- Th$_2$SbN$_2$ [I4/mmm]: r²SCAN heat of formation -1.75 eV per atom